{"compound": "Rb3K2NpS6", "space_group": "C2/m", "method": "r2SCAN with spin–orbit coupling", "r2SCAN gap with the coupling [eV]": 0.44}
{"compound": "monoclinic ordered K0.5Na0.5ReO4", "space_group": "#12", "method": "r2SCAN with spin–orbit coupling", "r2SCAN gap with the coupling [eV]": 4.72}